Calculated properties

| crystal | system | method | remark | result |
|---|---|---|---|---|
| gaseous RuCl3 | name: ruthenium trichloride | binary-encounter-Bethe (BEB) theory on G0W0 levels//ωB97X-D3(BJ) | not checked against measurements | electron-impact ionization rate coefficient (Maxwellian electrons, kT = 2 eV) 3.2e-16 m³/s; electron-impact ionization rate coefficient (Maxwellian electrons, kT = 3 eV) 3e-15 m³/s; electron-impact ionization rate coefficient (Maxwellian electrons, kT = 5 eV) 2.1e-14 m³/s; electron-impact ionization rate coefficient (Maxwellian electrons, kT = 10 eV) 1.1e-13 m³/s |
| gaseous HfF3(OH) | name: trifluoro(hydroxo)hafnium | binary-encounter-Bethe (BEB) theory on G0W0 levels//ωB97X-D3(BJ) | not checked against measurements | electron-impact ionization rate coefficient (Maxwellian electrons, kT = 2 eV) 4.1e-17 m³/s; electron-impact ionization rate coefficient (Maxwellian electrons, kT = 3 eV) 6e-16 m³/s; electron-impact ionization rate coefficient (Maxwellian electrons, kT = 5 eV) 6e-15 m³/s; electron-impact ionization rate coefficient (Maxwellian electrons, kT = 10 eV) 4.3e-14 m³/s |
| gaseous GeEt2 | name: diethylgermanium | binary-encounter-Bethe (BEB) theory on G0W0 levels//ωB97X-D3(BJ) | not checked against measurements | electron-impact ionization rate coefficient (Maxwellian electrons, kT = 2 eV) 7.9e-16 m³/s; electron-impact ionization rate coefficient (Maxwellian electrons, kT = 3 eV) 5.1e-15 m³/s; electron-impact ionization rate coefficient (Maxwellian electrons, kT = 5 eV) 2.8e-14 m³/s; electron-impact ionization rate coefficient (Maxwellian electrons, kT = 10 eV) 1.3e-13 m³/s |
| gaseous Fe(chd)(CO)3 | name: tricarbonyl(1,3-cyclohexadiene)iron | binary-encounter-Bethe (BEB) theory on Hartree-Fock orbitals with an ωB97M-V threshold | not checked against measurements; its ionization threshold is unsure | electron-impact ionization rate coefficient (Maxwellian electrons, kT = 2 eV) 6.4e-16 m³/s; electron-impact ionization rate coefficient (Maxwellian electrons, kT = 3 eV) 4.2e-15 m³/s; electron-impact ionization rate coefficient (Maxwellian electrons, kT = 5 eV) 2.5e-14 m³/s; electron-impact ionization rate coefficient (Maxwellian electrons, kT = 10 eV) 1.4e-13 m³/s |
| gaseous Ru(EtCp)2 | name: bis(ethylcyclopentadienyl)ruthenium | binary-encounter-Bethe (BEB) theory on G0W0 levels//ωB97X-D3(BJ) | not checked against measurements | electron-impact ionization rate coefficient (Maxwellian electrons, kT = 2 eV) 2.7e-15 m³/s; electron-impact ionization rate coefficient (Maxwellian electrons, kT = 3 eV) 1.5e-14 m³/s; electron-impact ionization rate coefficient (Maxwellian electrons, kT = 5 eV) 7.8e-14 m³/s; electron-impact ionization rate coefficient (Maxwellian electrons, kT = 10 eV) 3.4e-13 m³/s |
| gaseous PHMe | name: hydrido(methyl)phosphorus | binary-encounter-Bethe (BEB) theory on G0W0 levels//ωB97X-D3(BJ) | not checked against measurements | electron-impact ionization rate coefficient (Maxwellian electrons, kT = 2 eV) 3e-16 m³/s; electron-impact ionization rate coefficient (Maxwellian electrons, kT = 3 eV) 2.2e-15 m³/s; electron-impact ionization rate coefficient (Maxwellian electrons, kT = 5 eV) 1.3e-14 m³/s; electron-impact ionization rate coefficient (Maxwellian electrons, kT = 10 eV) 6e-14 m³/s |
| gaseous EtCp | name: ethylcyclopentadienyl radical | binary-encounter-Bethe (BEB) theory on G0W0 levels//ωB97X-D3(BJ) | not checked against measurements | electron-impact ionization rate coefficient (Maxwellian electrons, kT = 2 eV) 7.1e-16 m³/s; electron-impact ionization rate coefficient (Maxwellian electrons, kT = 3 eV) 4.6e-15 m³/s; electron-impact ionization rate coefficient (Maxwellian electrons, kT = 5 eV) 2.7e-14 m³/s; electron-impact ionization rate coefficient (Maxwellian electrons, kT = 10 eV) 1.3e-13 m³/s |
| gaseous GaCp | name: (cyclopentadienyl)gallium | binary-encounter-Bethe (BEB) theory on G0W0 levels//ωB97X-D3(BJ) | not checked against measurements | electron-impact ionization rate coefficient (Maxwellian electrons, kT = 2 eV) 8.1e-16 m³/s; electron-impact ionization rate coefficient (Maxwellian electrons, kT = 3 eV) 5.1e-15 m³/s; electron-impact ionization rate coefficient (Maxwellian electrons, kT = 5 eV) 2.7e-14 m³/s; electron-impact ionization rate coefficient (Maxwellian electrons, kT = 10 eV) 1.2e-13 m³/s |
| gaseous SbH2(iPr) | name: dihydrido(isopropyl)antimony | binary-encounter-Bethe (BEB) theory on G0W0 levels//ωB97X-D3(BJ) | not checked against measurements | electron-impact ionization rate coefficient (Maxwellian electrons, kT = 2 eV) 5.4e-16 m³/s; electron-impact ionization rate coefficient (Maxwellian electrons, kT = 3 eV) 4e-15 m³/s; electron-impact ionization rate coefficient (Maxwellian electrons, kT = 5 eV) 2.4e-14 m³/s; electron-impact ionization rate coefficient (Maxwellian electrons, kT = 10 eV) 1.1e-13 m³/s |
| gaseous FeO(OH)2 | name: dihydroxooxoiron | binary-encounter-Bethe (BEB) theory on G0W0 levels//ωB97X-D3(BJ) | not checked against measurements | electron-impact ionization rate coefficient (Maxwellian electrons, kT = 2 eV) 1.1e-16 m³/s; electron-impact ionization rate coefficient (Maxwellian electrons, kT = 3 eV) 1.2e-15 m³/s; electron-impact ionization rate coefficient (Maxwellian electrons, kT = 5 eV) 8.9e-15 m³/s; electron-impact ionization rate coefficient (Maxwellian electrons, kT = 10 eV) 5.2e-14 m³/s |
| gaseous CFBr2I | name: dibromofluoroiodomethane | binary-encounter-Bethe (BEB) theory on G0W0 levels//ωB97X-D3(BJ) | not checked against measurements | electron-impact ionization rate coefficient (Maxwellian electrons, kT = 2 eV) 5.4e-16 m³/s; electron-impact ionization rate coefficient (Maxwellian electrons, kT = 3 eV) 4.3e-15 m³/s; electron-impact ionization rate coefficient (Maxwellian electrons, kT = 5 eV) 2.6e-14 m³/s; electron-impact ionization rate coefficient (Maxwellian electrons, kT = 10 eV) 1.3e-13 m³/s |
| gaseous TiO | name: titanium monoxide | binary-encounter-Bethe (BEB) theory on G0W0 levels//ωB97X-D3(BJ) | not checked against measurements | electron-impact ionization rate coefficient (Maxwellian electrons, kT = 2 eV) 8.3e-16 m³/s; electron-impact ionization rate coefficient (Maxwellian electrons, kT = 3 eV) 4e-15 m³/s; electron-impact ionization rate coefficient (Maxwellian electrons, kT = 5 eV) 1.7e-14 m³/s; electron-impact ionization rate coefficient (Maxwellian electrons, kT = 10 eV) 6e-14 m³/s |
| gaseous Ga(O)H | name: hydridooxogallium | binary-encounter-Bethe (BEB) theory on G0W0 levels//ωB97X-D3(BJ) | not checked against measurements | electron-impact ionization rate coefficient (Maxwellian electrons, kT = 2 eV) 1.7e-16 m³/s; electron-impact ionization rate coefficient (Maxwellian electrons, kT = 3 eV) 1.3e-15 m³/s; electron-impact ionization rate coefficient (Maxwellian electrons, kT = 5 eV) 8.1e-15 m³/s; electron-impact ionization rate coefficient (Maxwellian electrons, kT = 10 eV) 3.9e-14 m³/s |
| gaseous PPhCl2 | name: dichloro(phenyl)phosphine | binary-encounter-Bethe (BEB) theory on G0W0 levels//ωB97X-D3(BJ) | not checked against measurements | electron-impact ionization rate coefficient (Maxwellian electrons, kT = 2 eV) 6.8e-16 m³/s; electron-impact ionization rate coefficient (Maxwellian electrons, kT = 3 eV) 5.4e-15 m³/s; electron-impact ionization rate coefficient (Maxwellian electrons, kT = 5 eV) 3.4e-14 m³/s; electron-impact ionization rate coefficient (Maxwellian electrons, kT = 10 eV) 1.7e-13 m³/s |
| gaseous Rh(acac)3 | name: tris(acetylacetonato)rhodium | binary-encounter-Bethe (BEB) theory on G0W0 levels//ωB97X-D3(BJ) | not checked against measurements | electron-impact ionization rate coefficient (Maxwellian electrons, kT = 2 eV) 2e-15 m³/s; electron-impact ionization rate coefficient (Maxwellian electrons, kT = 3 eV) 1.3e-14 m³/s; electron-impact ionization rate coefficient (Maxwellian electrons, kT = 5 eV) 7.8e-14 m³/s; electron-impact ionization rate coefficient (Maxwellian electrons, kT = 10 eV) 3.9e-13 m³/s |
| gaseous B(SiCl3)Cl2 | name: dichloro(trichlorosilyl)borane | binary-encounter-Bethe (BEB) theory on G0W0 levels//ωB97X-D3(BJ) | not checked against measurements | electron-impact ionization rate coefficient (Maxwellian electrons, kT = 2 eV) 3.1e-16 m³/s; electron-impact ionization rate coefficient (Maxwellian electrons, kT = 3 eV) 3.3e-15 m³/s; electron-impact ionization rate coefficient (Maxwellian electrons, kT = 5 eV) 2.5e-14 m³/s; electron-impact ionization rate coefficient (Maxwellian electrons, kT = 10 eV) 1.4e-13 m³/s |
| gaseous AuMe(PMe3) | name: methyl(trimethylphosphine)gold | binary-encounter-Bethe (BEB) theory on G0W0 levels//ωB97X-D3(BJ) | not checked against measurements | electron-impact ionization rate coefficient (Maxwellian electrons, kT = 2 eV) 1e-15 m³/s; electron-impact ionization rate coefficient (Maxwellian electrons, kT = 3 eV) 7e-15 m³/s; electron-impact ionization rate coefficient (Maxwellian electrons, kT = 5 eV) 4e-14 m³/s; electron-impact ionization rate coefficient (Maxwellian electrons, kT = 10 eV) 1.9e-13 m³/s |
| gaseous Cu(O2CH)2 | name: bis(formato)copper | binary-encounter-Bethe (BEB) theory on Hartree-Fock orbitals with an ωB97M-V threshold | not checked against measurements; its ionization threshold is unsure | electron-impact ionization rate coefficient (Maxwellian electrons, kT = 2 eV) 6.9e-17 m³/s; electron-impact ionization rate coefficient (Maxwellian electrons, kT = 3 eV) 8.1e-16 m³/s; electron-impact ionization rate coefficient (Maxwellian electrons, kT = 5 eV) 7.4e-15 m³/s |
| gaseous Co(CO)3 | name: tricarbonylcobalt | binary-encounter-Bethe (BEB) theory on G0W0 levels//ωB97X-D3(BJ) | not checked against measurements | electron-impact ionization rate coefficient (Maxwellian electrons, kT = 2 eV) 4.5e-16 m³/s; electron-impact ionization rate coefficient (Maxwellian electrons, kT = 3 eV) 2.7e-15 m³/s; electron-impact ionization rate coefficient (Maxwellian electrons, kT = 5 eV) 1.5e-14 m³/s; electron-impact ionization rate coefficient (Maxwellian electrons, kT = 10 eV) 7.7e-14 m³/s |
| gaseous SiCl3(NSi2H6) | name: trichloro(disilylamino)silane | binary-encounter-Bethe (BEB) theory on G0W0 levels//ωB97X-D3(BJ) | not checked against measurements | electron-impact ionization rate coefficient (Maxwellian electrons, kT = 2 eV) 3.5e-16 m³/s; electron-impact ionization rate coefficient (Maxwellian electrons, kT = 3 eV) 3.7e-15 m³/s; electron-impact ionization rate coefficient (Maxwellian electrons, kT = 5 eV) 2.8e-14 m³/s; electron-impact ionization rate coefficient (Maxwellian electrons, kT = 10 eV) 1.6e-13 m³/s |
| gaseous RuO2(OH) | name: hydroxodioxoruthenium | binary-encounter-Bethe (BEB) theory on G0W0 levels//ωB97X-D3(BJ) | not checked against measurements | electron-impact ionization rate coefficient (Maxwellian electrons, kT = 2 eV) 1.5e-16 m³/s; electron-impact ionization rate coefficient (Maxwellian electrons, kT = 3 eV) 1.4e-15 m³/s; electron-impact ionization rate coefficient (Maxwellian electrons, kT = 5 eV) 1e-14 m³/s; electron-impact ionization rate coefficient (Maxwellian electrons, kT = 10 eV) 5.9e-14 m³/s |
| gaseous BMe2(StBu) | name: (tert-butanethiolato)dimethylborane | binary-encounter-Bethe (BEB) theory on G0W0 levels//ωB97X-D3(BJ) | not checked against measurements | electron-impact ionization rate coefficient (Maxwellian electrons, kT = 2 eV) 5.7e-16 m³/s; electron-impact ionization rate coefficient (Maxwellian electrons, kT = 3 eV) 4.8e-15 m³/s; electron-impact ionization rate coefficient (Maxwellian electrons, kT = 5 eV) 3.2e-14 m³/s; electron-impact ionization rate coefficient (Maxwellian electrons, kT = 10 eV) 1.7e-13 m³/s |
| gaseous Se(NH2)(NEtMe) | name: amido(ethylmethylamido)selenium | binary-encounter-Bethe (BEB) theory on G0W0 levels//ωB97X-D3(BJ) | not checked against measurements | electron-impact ionization rate coefficient (Maxwellian electrons, kT = 2 eV) 7.9e-16 m³/s; electron-impact ionization rate coefficient (Maxwellian electrons, kT = 3 eV) 5.3e-15 m³/s; electron-impact ionization rate coefficient (Maxwellian electrons, kT = 5 eV) 3e-14 m³/s; electron-impact ionization rate coefficient (Maxwellian electrons, kT = 10 eV) 1.4e-13 m³/s |
| gaseous TaCl4(OH) | name: tetrachloro(hydroxo)tantalum | binary-encounter-Bethe (BEB) theory on G0W0 levels//ωB97X-D3(BJ) | not checked against measurements | electron-impact ionization rate coefficient (Maxwellian electrons, kT = 2 eV) 3.2e-16 m³/s; electron-impact ionization rate coefficient (Maxwellian electrons, kT = 3 eV) 3.2e-15 m³/s; electron-impact ionization rate coefficient (Maxwellian electrons, kT = 5 eV) 2.4e-14 m³/s; electron-impact ionization rate coefficient (Maxwellian electrons, kT = 10 eV) 1.3e-13 m³/s |
| gaseous Ti(SH) | name: (sulfanyl)titanium | binary-encounter-Bethe (BEB) theory on Hartree-Fock orbitals with an ωB97M-V threshold | not checked against measurements; its ionization threshold is unsure | electron-impact ionization rate coefficient (Maxwellian electrons, kT = 2 eV) 1.6e-15 m³/s; electron-impact ionization rate coefficient (Maxwellian electrons, kT = 3 eV) 7.4e-15 m³/s |
| gaseous SiMe3(dmae) | name: (2-dimethylaminoethoxy)trimethylsilane | binary-encounter-Bethe (BEB) theory on G0W0 levels//ωB97X-D3(BJ) | not checked against measurements | electron-impact ionization rate coefficient (Maxwellian electrons, kT = 2 eV) 6.4e-16 m³/s; electron-impact ionization rate coefficient (Maxwellian electrons, kT = 3 eV) 5.3e-15 m³/s; electron-impact ionization rate coefficient (Maxwellian electrons, kT = 5 eV) 3.6e-14 m³/s; electron-impact ionization rate coefficient (Maxwellian electrons, kT = 10 eV) 1.9e-13 m³/s |
| gaseous LaH(OMe)2 | name: hydridodimethoxolanthanum | binary-encounter-Bethe (BEB) theory on G0W0 levels//ωB97X-D3(BJ) | not checked against measurements | electron-impact ionization rate coefficient (Maxwellian electrons, kT = 2 eV) 8.9e-16 m³/s; electron-impact ionization rate coefficient (Maxwellian electrons, kT = 3 eV) 5.6e-15 m³/s; electron-impact ionization rate coefficient (Maxwellian electrons, kT = 5 eV) 2.9e-14 m³/s; electron-impact ionization rate coefficient (Maxwellian electrons, kT = 10 eV) 1.3e-13 m³/s |
| gaseous SiMeF2 | name: difluoro(methyl)silicon | binary-encounter-Bethe (BEB) theory on G0W0 levels//ωB97X-D3(BJ) | not checked against measurements | electron-impact ionization rate coefficient (Maxwellian electrons, kT = 2 eV) 1.3e-16 m³/s; electron-impact ionization rate coefficient (Maxwellian electrons, kT = 3 eV) 1e-15 m³/s; electron-impact ionization rate coefficient (Maxwellian electrons, kT = 5 eV) 7.4e-15 m³/s; electron-impact ionization rate coefficient (Maxwellian electrons, kT = 10 eV) 4.4e-14 m³/s |
| gaseous FeF2(CO) | name: carbonyldifluoroiron | binary-encounter-Bethe (BEB) theory on G0W0 levels//ωB97X-D3(BJ) | not checked against measurements | electron-impact ionization rate coefficient (Maxwellian electrons, kT = 2 eV) 7.2e-17 m³/s; electron-impact ionization rate coefficient (Maxwellian electrons, kT = 3 eV) 7.8e-16 m³/s; electron-impact ionization rate coefficient (Maxwellian electrons, kT = 5 eV) 6.6e-15 m³/s; electron-impact ionization rate coefficient (Maxwellian electrons, kT = 10 eV) 4.3e-14 m³/s |
| gaseous HfCpH | name: (cyclopentadienyl)hydridohafnium | binary-encounter-Bethe (BEB) theory on G0W0 levels//ωB97X-D3(BJ) | not checked against measurements; a ground state's spin is unsure; spin-contaminated; a structure keeps a stray imaginary mode | electron-impact ionization rate coefficient (Maxwellian electrons, kT = 2 eV) 2.4e-15 m³/s; electron-impact ionization rate coefficient (Maxwellian electrons, kT = 3 eV) 1.1e-14 m³/s; electron-impact ionization rate coefficient (Maxwellian electrons, kT = 5 eV) 4.5e-14 m³/s; electron-impact ionization rate coefficient (Maxwellian electrons, kT = 10 eV) 1.7e-13 m³/s |
| gaseous CrH2 | name: chromium dihydride | binary-encounter-Bethe (BEB) theory on G0W0 levels//ωB97X-D3(BJ) | not checked against measurements | electron-impact ionization rate coefficient (Maxwellian electrons, kT = 2 eV) 2.9e-16 m³/s; electron-impact ionization rate coefficient (Maxwellian electrons, kT = 3 eV) 2e-15 m³/s; electron-impact ionization rate coefficient (Maxwellian electrons, kT = 5 eV) 1.1e-14 m³/s; electron-impact ionization rate coefficient (Maxwellian electrons, kT = 10 eV) 4.7e-14 m³/s |
| gaseous MnI(CO)5 | name: pentacarbonyliodomanganese | binary-encounter-Bethe (BEB) theory on G0W0 levels//ωB97X-D3(BJ) | not checked against measurements | electron-impact ionization rate coefficient (Maxwellian electrons, kT = 2 eV) 9.3e-16 m³/s; electron-impact ionization rate coefficient (Maxwellian electrons, kT = 3 eV) 5.9e-15 m³/s; electron-impact ionization rate coefficient (Maxwellian electrons, kT = 5 eV) 3.2e-14 m³/s; electron-impact ionization rate coefficient (Maxwellian electrons, kT = 10 eV) 1.6e-13 m³/s |